Calculations on a CaPtP(11-20) slab (P6₃/mmc) (film thickness 6.0 Å) with r2SCAN+SOC (remark: doubtful: it includes the strain energy of another functional's geometry) yield a surface energy of 1.33 J/m².